Calculated properties

Mg2Ag7Zn2 in Imm2; r²SCAN; absorption of a small sphere in water (400 to 700 nm): 19 μm²/μm³; absorption of a small sphere in water (700 to 1350 nm): 1.4 μm²/μm³
Ca2 Ga1 Rh1 in R3m, No. 160; r2SCAN+rVV10; states at the Fermi level: 0.65 per eV per atom
Au1 Sc1 Te2 in P21/c, No. 14; r2SCAN+rVV10; elastic constant (C44): 21.6 GPa; elastic constant (C55): 21.1 GPa; elastic constant (C66): 7.0 GPa; elastic constant (C15): -8.5 GPa; elastic constant (C25): -3.9 GPa; elastic constant (C35): -18.0 GPa
Al1 Mg3 Pd3 in R-3m, No. 166; r²SCAN; reflectance (450 nm): 43 %; reflectance (550 nm): 74 %; reflectance (633 nm): 81 %; reflectance (650 nm): 81 %